Relaxed structures from a DFT study of these cases:
- N on C's site with added H near the interface of nitrided SiO2 on the polar faces of 4H-SiC
- N on C's site near the interface of nitrided SiO2 on the polar faces of 4H-SiC

They can include metastable forms and reference structures, such as a clean host or a free molecule. Learned potentials proposed many of the starting structures, and made any amorphous part.

A periodic cell (C82H4N14O62Si122, charge +1, net moment 1 μB), relaxed in r2SCAN:
284
Lattice="11.0972 0 0 -0.4268 11.089 0 -0.4669 -0.38 26.8402" pbc="T T T"
C 7.98 0.705 0.541
C 2.021 2.067 0.697
C 6.336 6.512 0.729
C 3.277 7.288 0.661
C 0.198 7.952 0.655
C 10.124 2.942 0.788
C 1.208 5.058 0.844
N 5.399 9.572 0.847
N 5.003 1.387 0.904
N 8.361 8.788 0.869
N 2.443 10.257 0.916
N 10.535 10.975 0.884
N 7.091 3.608 0.965
N 4.192 4.281 0.953
N 9.236 5.822 0.986
Si 5.025 7.849 1.234
Si 7.095 10.012 1.236
Si 1.572 0.335 1.324
Si 9.722 1.139 1.296
Si 6.677 1.905 1.338
Si 3.753 2.59 1.341
Si 1.985 8.555 1.283
Si 10.032 9.29 1.262
Si 4.134 10.77 1.325
Si 0.758 3.334 1.411
Si 8.77 4.136 1.417
Si 5.838 4.777 1.419
Si 2.944 5.511 1.39
Si -0.174 6.249 1.429
Si 8.039 7.076 1.383
C 1.575 0.394 3.218
C 9.68 1.134 3.213
C 6.705 1.858 3.237
C 4.999 7.763 3.153
C 1.985 8.5 3.199
C 10.106 9.237 3.18
C 7.119 10.029 3.177
C 4.137 10.75 3.215
C 3.709 2.592 3.252
C 0.74 3.336 3.288
C 8.825 4.088 3.292
C 5.851 4.827 3.292
C 2.887 5.555 3.257
C -0.14 6.283 3.28
C 7.974 7.057 3.266
Si 1.576 6.751 3.828
Si 6.693 8.296 3.843
Si 3.742 9.016 3.781
Si 0.691 9.767 3.799
Si 8.827 10.486 3.834
Si 6.27 0.143 3.865
Si 3.279 0.872 3.866
Si 0.296 1.607 3.873
Si 8.402 2.354 3.881
Si 5.423 3.091 3.889
Si 2.451 3.831 3.899
Si 10.539 4.563 3.909
Si 7.551 5.329 3.911
Si 4.579 6.064 3.879
Si 9.682 7.538 3.882
C 1.57 6.747 5.713
C 3.752 9.018 5.681
C 0.692 9.774 5.709
C 6.263 0.14 5.778
C 3.275 0.871 5.793
C 0.302 1.606 5.791
C 8.41 2.349 5.783
C 5.426 3.093 5.786
C 2.445 3.841 5.793
C 10.544 4.573 5.799
C 7.552 5.325 5.799
C 4.572 6.067 5.779
C 9.686 7.538 5.781
C 6.686 8.28 5.764
C 8.828 10.476 5.753
Si 2.009 8.509 5.943
Si 1.577 0.371 6.363
Si 9.682 1.105 6.389
Si 6.702 1.86 6.412
Si 3.723 2.608 6.402
Si 0.734 3.346 6.401
Si 8.828 4.085 6.403
Si 5.845 4.827 6.415
Si 2.873 5.574 6.406
Si -0.132 6.311 6.403
Si 7.973 7.051 6.411
Si 4.984 7.783 6.407
Si 10.109 9.253 6.401
Si 7.115 9.996 6.401
Si 4.132 10.724 6.399
H 2.008 8.516 7.573
N 1.583 0.359 8.29
C 9.707 1.101 8.276
C 6.706 1.862 8.306
C 3.717 2.593 8.288
C 0.735 3.321 8.289
C 8.825 4.091 8.28
C 5.838 4.823 8.31
C 2.866 5.586 8.299
C -0.127 6.318 8.293
C 7.979 7.052 8.312
C 4.969 7.785 8.314
C 10.142 9.267 8.31
C 7.114 9.998 8.303
C 4.104 10.729 8.312
C 1.99 8.533 8.714
Si 7.983 0.627 8.944
Si 4.998 1.369 8.948
Si 2.032 2.102 8.904
Si 10.087 2.843 8.877
Si 7.126 3.597 8.942
Si 1.163 5.102 8.909
Si 9.264 5.808 8.941
Si 8.404 8.78 8.95
Si -0.136 -0.113 8.955
Si 4.134 4.336 8.957
Si 6.264 6.554 8.951
Si 5.406 9.494 8.963
Si 3.308 7.265 9.06
Si 0.25 8.007 9.057
Si 2.45 10.264 9.071
C 2.033 2.062 10.749
C 10.082 2.84 10.725
C -0.097 -0.094 10.846
C 7.987 0.636 10.839
C 4.992 1.369 10.842
C 7.133 3.602 10.837
C 1.161 5.113 10.772
C 9.267 5.803 10.845
C 8.409 8.788 10.844
C 4.139 4.327 10.866
C 6.272 6.551 10.85
C 3.293 7.255 10.944
C 0.248 8.011 10.942
C 5.402 9.489 10.866
C 2.418 10.269 10.939
Si 0.722 3.343 11.174
Si 9.705 1.151 11.454
Si 6.7 1.879 11.458
Si 3.705 2.6 11.479
Si 8.858 4.069 11.454
Si 5.861 4.826 11.494
Si 2.843 5.531 11.539
Si -0.135 6.268 11.538
Si 7.987 7.052 11.455
Si 4.993 7.752 11.543
Si 1.977 8.495 11.533
Si 10.104 9.283 11.522
Si 7.113 10.004 11.477
Si 4.148 10.741 11.51
Si 1.581 0.412 11.563
C 0.734 3.326 12.898
C 9.722 1.174 13.348
C 6.681 1.888 13.324
C 7.997 7.064 13.318
C 3.683 2.61 13.385
C 8.898 4.053 13.37
C 5.9 4.836 13.407
C 1.966 8.491 13.412
C 10.106 9.324 13.42
C 7.108 10.015 13.363
C 4.139 10.718 13.389
C 1.583 0.424 13.53
C 2.821 5.498 13.465
C -0.132 6.247 13.48
C 4.974 7.73 13.457
Si 0.349 1.842 13.932
Si 8.401 2.364 13.944
Si 2.208 3.734 13.922
Si -0.378 4.382 13.932
Si 7.66 5.335 13.944
Si 6.257 0.167 13.978
Si 3.332 0.893 14.039
Si 5.42 3.132 14.01
Si 9.673 7.587 13.987
Si 6.704 8.271 14.007
Si 3.684 8.988 13.971
Si 8.799 10.562 13.976
Si 4.552 5.967 14.086
Si 1.565 6.734 14.121
Si 0.713 9.747 14.113
C 0.725 3.295 15.222
H 6.733 8.27 15.486
O 8.389 2.201 15.582
O 7.951 5.457 15.556
O 3.485 8.956 15.592
O 8.552 10.753 15.607
N 6.302 0.421 15.716
O 3.635 0.979 15.66
O 4.555 5.689 15.722
N 9.5 7.782 15.694
N 5.372 3.111 15.767
N 1.634 6.804 15.891
N 0.731 9.435 15.854
Si 7.923 0.768 16.225
Si 5.057 1.474 16.322
H 0.706 3.268 16.311
Si 2.132 8.446 16.333
Si 8.986 6.323 16.456
O 10.36 5.448 16.712
Si -0.631 8.781 16.732
Si 5.011 4.501 16.758
Si 0.61 6.26 17.203
O 6.128 5.17 17.731
O 0.024 7.687 17.749
O 7.916 0.885 17.801
O 3.908 3.936 17.844
O 8.224 6.774 17.775
O 9.739 9.692 17.85
O 4.91 1.528 17.935
O 2.59 8.425 17.856
Si 6.873 6.35 18.545
O 1.165 5.656 18.619
O 5.954 7.676 18.701
O 0.291 0.643 18.83
Si 3.994 2.6 18.776
O 2.517 1.993 18.991
Si 10.008 10.476 19.235
Si 7.62 0.394 19.306
O 6.033 10.342 19.341
Si 2.472 8.856 19.396
O 2.084 10.425 19.408
Si 1.723 0.741 19.59
O 9.008 -0.221 19.816
Si 5.54 8.837 19.758
O 7.433 5.806 19.951
Si 0.685 6.373 20.037
O 3.953 8.774 20.024
O 10.144 6.215 20.121
O 1.433 7.833 20.119
O 7.402 1.742 20.163
O 4.636 2.831 20.229
O -0.38 9.802 20.566
Si 8.807 5.524 20.761
O 8.929 3.898 20.887
O 1.4 0.867 21.187
O 6.241 8.439 21.152
Si 7.921 2.715 21.364
O 1.197 5.629 21.387
Si 5.13 2.623 21.75
Si 0.203 10.665 21.836
O 6.55 3.384 21.936
O 5.424 1.073 22.152
O 8.575 6.161 22.219
O 7.578 10.437 22.169
O 8.662 1.838 22.514
Si 6.599 9.208 22.512
O 10.52 0.022 22.788
O 3.976 3.123 22.75
O 1.262 9.895 22.794
Si 8.968 0.325 23.007
Si 1.294 5.777 22.987
O 5.292 9.804 23.247
O 2.354 6.918 23.421
Si 5.268 0.235 23.527
Si 7.721 6.621 23.486
O 7.332 8.176 23.473
O 1.822 4.374 23.564
O 6.385 5.717 23.643
O -0.101 6.133 23.713
O 3.71 0.224 23.875
Si 3.18 3.663 24.035
Si 2.03 10.351 24.153
O 8.621 0.01 24.578
O 4.587 7.317 24.713
O 6.13 0.864 24.772
O 4.197 4.679 24.779
Si 5.295 5.858 24.815
O 8.623 6.523 24.805
Si 2.987 7.519 24.771
O 2.563 9.051 24.931
O 1.496 0.125 25.122
O 2.647 2.53 25.063
Si 10.118 6.048 25.067
O -0.065 2.153 25.194
O 8.256 2.372 25.346
O 9.983 4.467 25.447
Si 7.591 0.868 25.501
Si 1.416 1.653 25.658
Si 9.726 2.911 25.802
O 2.505 6.687 26.092
O -0.297 7.145 26.093
O 6.144 5.841 26.188
H 0.782 4.671 26.594

A periodic cell (C82H4N14O62Si122, charge +1, net moment 1 μB), relaxed in r2SCAN:
284
Lattice="11.0972 0 0 -0.4268 11.089 0 -0.4669 -0.38 26.8402" pbc="T T T"
C 7.986 0.702 0.545
C 2.026 2.058 0.714
C 3.284 7.288 0.692
C 0.206 7.948 0.684
C 10.129 2.939 0.796
C 6.341 6.514 0.752
N 5.005 1.377 0.926
C 1.215 5.056 0.864
N 8.374 8.787 0.89
N 5.404 9.568 0.868
N 2.449 10.25 0.945
N 10.543 10.971 0.901
N 7.094 3.607 0.974
N 4.192 4.282 0.976
N 9.249 5.822 1.008
Si 7.103 10.009 1.248
Si 9.728 1.137 1.302
Si 6.682 1.901 1.347
Si 5.027 7.852 1.271
Si 1.992 8.551 1.327
Si 10.046 9.288 1.291
Si 1.576 0.325 1.353
Si 3.756 2.587 1.357
Si 0.763 3.33 1.421
Si 8.776 4.134 1.426
Si 5.842 4.776 1.432
Si 2.944 5.514 1.421
Si 8.048 7.075 1.399
Si 4.139 10.758 1.356
Si -0.159 6.248 1.459
C 9.684 1.133 3.215
C 6.71 1.855 3.244
C 4.994 7.772 3.194
C 1.99 8.498 3.233
C 10.126 9.239 3.214
C 7.127 10.028 3.185
C 1.577 0.379 3.252
C 3.713 2.59 3.262
C 0.745 3.332 3.295
C 8.831 4.087 3.299
C 5.855 4.827 3.302
C 2.882 5.563 3.293
C -0.12 6.286 3.315
C 7.979 7.056 3.278
C 4.141 10.734 3.251
Si 8.834 10.487 3.838
Si 6.276 0.14 3.874
Si 3.287 0.869 3.883
Si 0.299 1.604 3.877
Si 8.407 2.352 3.885
Si 5.428 3.089 3.894
Si 2.454 3.83 3.906
Si 10.546 4.56 3.916
Si 7.556 5.327 3.917
Si 4.584 6.063 3.899
Si 1.59 6.784 3.899
Si 9.689 7.535 3.897
Si 6.699 8.296 3.853
Si 3.712 9.004 3.855
Si 0.722 9.741 3.867
C 8.832 10.48 5.75
C 6.272 0.137 5.782
C 3.286 0.874 5.797
C 0.303 1.605 5.787
C 8.414 2.348 5.785
C 5.434 3.092 5.788
C 2.448 3.835 5.795
C 10.549 4.567 5.801
C 7.558 5.322 5.802
C 4.581 6.063 5.791
C 1.586 6.79 5.793
C 9.689 7.534 5.788
C 6.695 8.281 5.768
C 3.713 9.003 5.767
C 0.728 9.745 5.789
Si 1.583 0.38 6.357
Si 9.687 1.105 6.388
Si 6.708 1.858 6.412
Si 3.731 2.607 6.401
Si 0.737 3.341 6.398
Si 8.833 4.083 6.403
Si 5.853 4.824 6.416
Si 2.877 5.566 6.408
Si -0.128 6.302 6.405
Si 7.978 7.048 6.412
Si 4.996 7.782 6.411
Si 2.015 8.507 6.402
Si 10.107 9.255 6.392
Si 7.124 9.997 6.399
Si 4.14 10.724 6.406
N 1.593 0.404 8.244
C 9.718 1.095 8.274
C 6.712 1.858 8.305
C 3.728 2.593 8.285
C 0.739 3.321 8.284
C 8.83 4.085 8.278
C 5.847 4.818 8.308
C 2.876 5.563 8.292
C -0.132 6.302 8.285
C 7.984 7.044 8.309
C 4.993 7.779 8.308
C 2.011 8.509 8.295
C 10.111 9.259 8.281
C 7.118 9.998 8.299
C 4.109 10.733 8.31
Si 7.992 0.624 8.937
Si 5.002 1.365 8.942
Si 2.041 2.104 8.886
Si 10.092 2.837 8.87
Si 7.132 3.592 8.937
Si 1.166 5.096 8.893
Si 9.269 5.803 8.934
Si 6.273 6.546 8.946
Si 0.292 8.023 8.948
Si 8.4 8.773 8.94
Si 5.41 9.495 8.949
Si -0.537 10.957 8.944
Si 4.144 4.331 8.95
Si 3.296 7.278 8.957
Si 2.411 10.216 8.965
H 0.75 9.818 9.702
C 2.04 2.054 10.734
C 10.085 2.839 10.717
C -0.103 -0.088 10.85
C 7.99 0.634 10.833
C 4.996 1.368 10.834
C 7.138 3.599 10.831
C 1.166 5.103 10.753
C 9.271 5.802 10.836
C 6.274 6.546 10.841
C 8.414 8.781 10.834
C 5.413 9.486 10.848
C 4.146 4.327 10.857
C 3.28 7.271 10.864
C 0.279 8.013 10.867
C 2.424 10.239 10.878
Si 0.728 3.335 11.157
Si 9.699 1.158 11.448
Si 6.704 1.877 11.449
Si 8.863 4.068 11.446
Si 7.989 7.047 11.445
Si 1.592 0.404 11.542
Si 3.71 2.599 11.467
Si 5.866 4.823 11.486
Si 2.845 5.539 11.498
Si -0.123 6.268 11.499
Si 4.987 7.751 11.502
Si 1.987 8.485 11.507
Si 10.112 9.273 11.495
Si 7.121 10 11.464
Si 4.157 10.734 11.475
C 0.74 3.323 12.88
C 9.728 1.171 13.342
C 6.686 1.885 13.316
C 7.999 7.059 13.307
C 7.111 10.01 13.348
C 3.689 2.609 13.373
C 8.903 4.051 13.363
C 5.905 4.833 13.397
C 2.826 5.504 13.433
C -0.126 6.252 13.45
C 4.969 7.724 13.421
C 1.97 8.486 13.381
C 10.113 9.314 13.395
C 4.138 10.714 13.36
C 1.594 0.419 13.508
Si 0.359 1.841 13.916
Si 8.406 2.361 13.938
Si 2.216 3.737 13.899
Si -0.371 4.383 13.91
Si 7.664 5.333 13.936
Si 3.687 8.983 13.943
Si 6.259 0.163 13.96
Si 3.339 0.89 14.022
Si 5.425 3.13 14.001
Si 9.676 7.582 13.971
Si 6.7 8.264 13.983
Si 8.803 10.554 13.959
Si 4.554 5.963 14.066
Si 1.569 6.732 14.099
Si 0.719 9.741 14.088
C 0.738 3.301 15.204
O 7.956 5.456 15.547
H 6.711 8.258 15.463
O 3.642 0.972 15.642
O 8.393 2.192 15.575
O 3.488 8.948 15.563
O 8.556 10.741 15.591
N 6.304 0.413 15.7
O 4.552 5.682 15.703
N 9.504 7.782 15.678
N 5.377 3.107 15.757
N 0.739 9.43 15.829
N 1.638 6.799 15.871
Si 7.926 0.756 16.212
Si 5.061 1.469 16.31
H 0.721 3.279 16.292
Si 2.138 8.44 16.313
Si 8.989 6.324 16.446
Si 5.014 4.5 16.746
O 10.364 5.448 16.7
Si -0.623 8.782 16.714
Si 0.615 6.258 17.192
O 6.13 5.177 17.716
O 0.033 7.688 17.73
O 7.917 0.871 17.787
O 3.916 3.934 17.837
O 8.228 6.777 17.764
O 2.599 8.421 17.835
O 9.759 9.697 17.836
O 4.912 1.524 17.923
Si 6.877 6.353 18.537
O 1.164 5.656 18.613
O 5.957 7.678 18.696
O 0.283 0.654 18.834
Si 3.997 2.595 18.767
O 2.517 1.991 18.972
Si 10.011 10.475 19.23
Si 7.62 0.386 19.295
O 6.027 10.342 19.333
Si 2.471 8.855 19.375
O 2.077 10.422 19.375
Si 1.724 0.741 19.578
O 9.003 -0.242 19.802
Si 5.538 8.837 19.752
O 7.438 5.809 19.942
Si 0.686 6.374 20.035
O 3.949 8.776 20.01
O 10.145 6.214 20.119
O 1.432 7.835 20.1
O 7.41 1.737 20.15
O 4.629 2.817 20.227
O -0.375 9.806 20.564
Si 8.808 5.521 20.759
O 8.93 3.893 20.874
O 6.235 8.444 21.149
O 1.42 0.861 21.179
Si 7.921 2.712 21.353
O 1.198 5.646 21.394
Si 5.129 2.619 21.749
Si 0.211 10.669 21.834
O 6.55 3.385 21.918
O 5.433 1.073 22.154
O 8.575 6.144 22.223
O 7.589 10.429 22.166
O 8.655 1.837 22.508
Si 6.604 9.205 22.51
O 10.526 0.038 22.779
O 3.984 3.122 22.758
O 1.263 9.898 22.799
Si 8.972 0.326 23.004
Si 1.298 5.779 22.997
O 5.303 9.806 23.252
O 2.356 6.917 23.443
Si 5.275 0.236 23.53
Si 7.728 6.613 23.493
O 7.336 8.167 23.464
O 1.829 4.371 23.559
O 6.393 5.709 23.663
O -0.095 6.132 23.731
O 3.715 0.225 23.874
Si 3.185 3.662 24.042
Si 2.034 10.353 24.157
O 8.625 0.012 24.574
O 4.59 7.318 24.717
O 6.136 0.865 24.776
O 4.198 4.68 24.789
Si 5.297 5.86 24.829
O 8.633 6.53 24.812
Si 2.991 7.522 24.79
O 2.569 9.056 24.937
O 1.503 0.126 25.129
O 2.651 2.533 25.075
Si 10.125 6.051 25.087
O -0.056 2.156 25.207
O 8.264 2.37 25.351
Si 7.598 0.866 25.504
O 9.986 4.469 25.463
Si 1.423 1.65 25.673
Si 9.732 2.911 25.812
O 2.516 6.7 26.12
O -0.29 7.145 26.118
O 6.138 5.852 26.207
H 0.791 4.681 26.614

A periodic cell (C82H4N14O62Si122, charge +2), relaxed in r2SCAN:
284
Lattice="11.0972 0 0 -0.4268 11.089 0 -0.4669 -0.38 26.8402" pbc="T T T"
C 7.987 0.704 0.54
C 2.026 2.061 0.71
C 6.344 6.515 0.747
C 3.285 7.29 0.687
C 0.208 7.95 0.679
C 10.13 2.941 0.79
N 5.005 1.379 0.923
C 1.216 5.059 0.862
N 8.376 8.79 0.886
N 5.406 9.57 0.865
N 2.45 10.252 0.943
N 10.544 10.973 0.898
N 7.095 3.609 0.97
N 4.193 4.285 0.974
N 9.251 5.826 1.007
Si 7.104 10.013 1.237
Si 1.577 0.327 1.342
Si 9.729 1.139 1.292
Si 6.683 1.903 1.336
Si 3.756 2.589 1.347
Si 5.028 7.854 1.26
Si 1.993 8.553 1.319
Si 10.048 9.29 1.28
Si 4.14 10.761 1.347
Si 0.764 3.332 1.412
Si 8.778 4.137 1.415
Si 5.843 4.779 1.423
Si 2.945 5.517 1.414
Si 8.05 7.078 1.39
Si -0.157 6.251 1.453
C 1.579 0.38 3.248
C 9.686 1.136 3.211
C 6.71 1.858 3.237
C 4.994 7.774 3.19
C 1.992 8.5 3.229
C 10.127 9.241 3.209
C 7.128 10.03 3.18
C 4.142 10.735 3.248
C 3.714 2.592 3.258
C 0.746 3.335 3.291
C 8.832 4.09 3.293
C 5.857 4.83 3.298
C 2.883 5.566 3.291
C -0.118 6.289 3.313
C 7.981 7.059 3.274
Si 6.699 8.299 3.843
Si 3.712 9.006 3.847
Si 8.835 10.488 3.826
Si 6.278 0.142 3.862
Si 3.288 0.872 3.872
Si 0.301 1.607 3.864
Si 8.406 2.357 3.87
Si 5.429 3.092 3.883
Si 2.455 3.833 3.897
Si 10.547 4.563 3.907
Si 7.558 5.33 3.907
Si 4.585 6.065 3.89
Si 1.592 6.788 3.893
Si 9.69 7.538 3.889
Si 0.723 9.742 3.855
C 8.834 10.481 5.746
C 6.275 0.139 5.776
C 3.289 0.876 5.795
C 0.305 1.607 5.784
C 8.412 2.355 5.774
C 5.435 3.094 5.783
C 2.45 3.838 5.792
C 10.55 4.569 5.797
C 7.56 5.325 5.798
C 4.582 6.064 5.788
C 1.588 6.795 5.795
C 9.691 7.538 5.788
C 6.695 8.283 5.764
C 3.712 9.005 5.768
C 0.729 9.746 5.785
Si 1.587 0.378 6.337
Si 9.681 1.114 6.356
Si 6.708 1.861 6.399
Si 3.733 2.611 6.39
Si 0.74 3.344 6.386
Si 8.834 4.086 6.392
Si 5.854 4.826 6.405
Si 2.879 5.569 6.4
Si -0.126 6.304 6.394
Si 7.978 7.05 6.401
Si 4.997 7.783 6.402
Si 2.013 8.513 6.403
Si 10.11 9.258 6.383
Si 7.124 9.997 6.386
Si 4.146 10.726 6.391
C 9.7 1.116 8.247
N 1.586 0.379 8.262
C 6.715 1.861 8.3
C 3.731 2.594 8.278
C 0.741 3.32 8.28
C 8.832 4.088 8.275
C 5.85 4.819 8.303
C 2.876 5.569 8.289
C -0.132 6.305 8.282
C 7.987 7.048 8.306
C 4.99 7.78 8.304
C 1.994 8.534 8.318
C 10.132 9.28 8.299
C 7.122 9.997 8.294
C 4.122 10.739 8.301
Si -0.136 -0.078 8.848
Si 7.986 0.624 8.923
Si 5.009 1.371 8.934
Si 2.049 2.11 8.879
Si 10.094 2.845 8.858
Si 7.134 3.593 8.931
Si 4.147 4.336 8.943
Si 1.17 5.097 8.886
Si 9.268 5.802 8.927
Si 6.271 6.546 8.937
Si 0.287 8.012 8.94
Si 8.404 8.774 8.925
Si 5.415 9.492 8.941
Si 3.291 7.284 8.953
Si 2.45 10.227 8.952
C 2.063 2.081 10.727
C 10.1 2.801 10.712
C 1.167 5.103 10.749
H 0.128 10.068 10.681
C -0.033 -0.083 10.771
C 8.004 0.615 10.826
C 5.004 1.364 10.829
C 7.144 3.59 10.828
C 9.274 5.785 10.834
C 6.268 6.539 10.836
C 8.385 8.762 10.827
C 5.407 9.481 10.842
C 4.152 4.333 10.852
C 3.273 7.274 10.86
C 0.265 8.014 10.866
C 2.411 10.248 10.855
Si 0.736 3.338 11.157
Si 6.709 1.871 11.448
Si 8.867 4.047 11.447
Si 7.974 7.013 11.447
Si 9.688 1.139 11.461
Si 3.733 2.612 11.467
Si 5.87 4.816 11.486
Si 2.847 5.539 11.499
Si -0.122 6.251 11.504
Si 4.983 7.747 11.502
Si 1.988 8.488 11.504
Si 7.101 9.992 11.467
Si 4.152 10.73 11.469
Si 1.666 0.465 11.552
Si 10.023 9.137 11.559
C 0.743 3.318 12.88
C 9.741 1.147 13.333
C 6.692 1.875 13.312
C 8 7.047 13.306
C 7.107 9.999 13.347
C 3.696 2.607 13.37
C 8.91 4.036 13.361
C 5.91 4.826 13.396
C 2.828 5.5 13.43
C 4.968 7.717 13.418
C 1.97 8.484 13.372
C 10.108 9.306 13.402
C 4.139 10.709 13.352
C 1.602 0.418 13.497
C -0.123 6.244 13.45
Si 0.367 1.839 13.917
Si 8.409 2.348 13.936
Si 2.222 3.733 13.899
Si -0.368 4.374 13.917
Si 7.666 5.318 13.941
Si 3.688 8.98 13.941
Si 6.257 0.157 13.964
Si 3.352 0.89 14.025
Si 5.433 3.125 14.007
Si 9.674 7.556 13.988
Si 6.697 8.251 13.986
Si 8.79 10.543 13.968
Si 4.556 5.955 14.069
Si 1.574 6.727 14.103
Si 0.73 9.735 14.086
C 0.742 3.292 15.205
O 7.968 5.444 15.546
H 6.71 8.247 15.465
O 3.646 0.97 15.641
O 8.409 2.173 15.566
O 3.484 8.951 15.557
O 8.553 10.728 15.591
N 6.305 0.409 15.698
O 4.553 5.673 15.7
N 9.5 7.777 15.681
N 5.385 3.103 15.758
N 0.735 9.428 15.817
N 1.642 6.799 15.868
Si 7.925 0.747 16.22
Si 5.064 1.467 16.318
H 0.726 3.264 16.293
Si 2.139 8.44 16.317
Si 8.994 6.314 16.456
O 10.375 5.445 16.69
Si -0.624 8.782 16.718
Si 5.019 4.497 16.753
Si 0.623 6.254 17.196
O 6.137 5.178 17.712
O 0.038 7.687 17.722
O 7.914 0.87 17.79
O 3.919 3.928 17.834
O 8.231 6.772 17.767
O 2.6 8.426 17.834
O 9.76 9.699 17.832
O 4.913 1.521 17.926
Si 6.88 6.352 18.546
O 1.17 5.655 18.612
O 5.962 7.678 18.694
O 0.288 0.65 18.829
Si 3.998 2.594 18.775
O 2.519 1.99 18.972
Si 10.016 10.475 19.233
Si 7.621 0.385 19.304
O 6.028 10.341 19.332
Si 2.475 8.856 19.38
O 2.082 10.423 19.375
Si 1.726 0.74 19.581
O 9.006 -0.246 19.799
Si 5.542 8.836 19.755
O 7.443 5.804 19.945
Si 0.691 6.369 20.04
O 3.953 8.77 20.008
O 10.15 6.21 20.114
O 1.433 7.833 20.095
O 7.415 1.739 20.152
O 4.635 2.822 20.228
O -0.37 9.803 20.561
Si 8.815 5.519 20.763
O 8.936 3.893 20.877
O 6.24 8.441 21.149
O 1.42 0.859 21.18
Si 7.926 2.712 21.358
O 1.205 5.643 21.395
Si 5.135 2.622 21.752
Si 0.214 10.665 21.835
O 6.555 3.386 21.921
O 5.434 1.074 22.152
O 8.582 6.15 22.222
O 7.588 10.433 22.162
O 8.662 1.837 22.509
Si 6.606 9.206 22.51
O 10.528 0.03 22.778
O 3.988 3.125 22.758
O 1.267 9.894 22.798
Si 8.975 0.324 23.001
Si 1.304 5.779 22.999
O 5.302 9.805 23.249
O 2.365 6.917 23.44
Si 5.274 0.235 23.527
Si 7.731 6.618 23.492
O 7.341 8.172 23.465
O 1.832 4.372 23.565
O 6.397 5.714 23.66
O -0.089 6.136 23.728
O 3.715 0.225 23.872
Si 3.19 3.664 24.043
Si 2.037 10.351 24.156
O 8.628 0.011 24.573
O 4.595 7.32 24.729
O 6.135 0.866 24.774
O 4.204 4.681 24.792
Si 5.302 5.861 24.826
O 8.635 6.532 24.812
Si 2.996 7.523 24.788
O 2.572 9.056 24.941
O 1.505 0.124 25.129
O 2.657 2.533 25.077
Si 10.129 6.054 25.081
O -0.054 2.157 25.202
O 8.265 2.373 25.348
Si 7.598 0.869 25.494
O 9.99 4.473 25.463
Si 1.426 1.651 25.664
Si 9.735 2.914 25.802
O 2.513 6.699 26.118
O -0.287 7.145 26.117
O 6.147 5.849 26.206
H 0.792 4.684 26.611
